r2SCAN with HSE06 band edges gives the B_i defect in BCuS2 [I-42d] (under the most favorable growth conditions for the defect) (remark: further charges may be stable) a formation energy (EF = Eg/2) of 3.51 eV. r2SCAN with HSE06 band edges gives the Ca_Na defect in MgNa4O6Te [C2] (2a site (0, 0.32, 0), most favorable growth conditions for the defect) (remark: further charges may be stable) a formation energy (EF = Eg/2) of -0.23 eV. r2SCAN with HSE06 band edges gives the Te_Ge defect in GeO6SrTe [P312] (under the most favorable growth conditions for the defect) (remark: further charges may be stable) a formation energy (EF = Eg/2) of 0.46 eV. r2SCAN with HSE06 band edges gives the Nb_Ti defect in O5SiSrTi [C2/c] (under the most favorable growth conditions for the defect) (remark: further charges may be stable) a formation energy (EF = Eg/2) of -1.55 eV. r2SCAN with HSE06 band edges gives interstitial Al in Ga3AlO6 [P-1] (in the growth that favours it most) a formation energy (EF = Eg/2) of 1.54 eV. r2SCAN with HSE06 band edges gives Rb on Li's site in Rb2Li14Pb3O14 [Immm] (site 16o at 0.23 0.34 0.13, in the growth that favours it most) a formation energy (EF = Eg/2) of 2.31 eV. r2SCAN with HSE06 band edges predicts that the W_i defect in yttrium tungsten oxide Y6WO12 [R-3] (under the most favorable growth conditions for the defect) (remark: further charges may be stable) has a formation energy (EF = Eg/2) of 0.24 eV. r2SCAN with HSE06 band edges gives Ga on Ge's site in AgAlGe2O6 [C2/c] (in equilibrium with the phases into which the crystal would decompose) (remark: further charges may be stable) a formation energy (EF = Eg/2) of 0.56 eV. r2SCAN+rVV10 with HSE06 band edges gives interstitial H in PtOF2 [Pca21] (in equilibrium with the phases into which the crystal would decompose) (remark: further charges may be stable) a formation energy (EF = Eg/2) of 0.00 eV. r2SCAN with HSE06 band edges gives La on Y's site in Gd2S3-type Y2O3 [Pnma] (site 4c at 0.18 0.25 0.2, in the growth that favours it most) (remark: further charges may be stable) a formation energy (EF = Eg/2) of 0.55 eV. r2SCAN+rVV10 with HSE06 band edges gives the O_F defect in calcium bismuth fluoride Ca5Bi3F [I4/mcm] (under the most favorable growth conditions for the defect) a formation energy (EF = Eg/2) of -0.12 eV. r2SCAN+rVV10 with HSE06 band edges gives the Sn_Te defect in O7STe2 [Pmn2_1] (under the most favorable growth conditions for the defect) (remark: further charges may be stable; The perfect crystal gains by a distortion that a defect or a carrier set off in another calculation, so it is probably unstable at 0 K, and these numbers are for the undistorted form) a formation energy (EF = Eg/2) of 0.50 eV. r2SCAN with HSE06 band edges gives the Zr_i defect in magnesium zirconium nitride Mg4ZrN4 [P-1] (under the most favorable growth conditions for the defect) (remark: further charges may be stable) a formation energy (EF = Eg/2) of 1.71 eV. r2SCAN with HSE06 band edges gives the Al_Ge defect in β-NaFeO2-type GeN2Zn (in equilibrium with the host's decomposition products) (remark: further charges may be stable) a formation energy (EF = Eg/2) of 1.01 eV. r2SCAN with HSE06 band edges predicts that the Nb_Zr defect in bismuth zinc zirconium oxide Bi2ZnZrO6 [R3] (under the most favorable growth conditions for the defect) has a formation energy (EF = Eg/2) of -0.46 eV. r2SCAN with HSE06 band edges gives Nb on W's site in La2WO6 [Pmn21] (site 4b at 0.17 0.73 0.99, in the growth that favours it most) (remark: further charges may be stable) a formation energy (EF = Eg/2) of 0.30 eV. r2SCAN with HSE06 band edges predicts that the Tb_Hf defect in scheelite GeHfO4 (under the most favorable growth conditions for the defect) has a formation energy (EF = Eg/2) of -0.24 eV. r2SCAN with HSE06 band edges gives the Cl_O defect in scandium tungsten oxide Sc2WO6 [P4_2/mnm] (Wyckoff position 4f (0.29, 0.29, 0), growth conditions most favorable for the defect) (remark: further charges may be stable) a formation energy (EF = Eg/2) of 1.01 eV. r2SCAN with HSE06 band edges gives the Mg_Ba defect in melilite-type Ba2MgO7Si2 (under the most favorable growth conditions for the defect) a formation energy (EF = Eg/2) of 1.82 eV. r2SCAN with HSE06 band edges gives the Pr_Ba defect in Ba2O7Si2Zn [C2/c] (under the most favorable growth conditions for the defect) (remark: further charges may be stable) a formation energy (EF = Eg/2) of 0.08 eV. r2SCAN+rVV10 with HSE06 band edges predicts that N on O's site in TmOI [P4/nmm] (in the growth that favours it most) has a formation energy (EF = Eg/2) of 0.53 eV. r2SCAN with HSE06 band edges gives the Cr_Al defect in krieselite (Al2F2GeO4) (under the most favorable growth conditions for the defect) (remark: further charges may be stable) a formation energy (EF = Eg/2) of 0.10 eV. r2SCAN with HSE06 band edges gives an iron dopant on a neodymium site in matlockite-type NdOCl (in the growth that favours it most) a formation energy (EF = Eg/2) of 0.74 eV. r2SCAN with HSE06 band edges predicts that the W_Ta defect in lutetium tantalum oxide LuTaO4 [I4_1/a] (under the most favorable growth conditions for the defect) has a formation energy (EF = Eg/2) of -0.49 eV.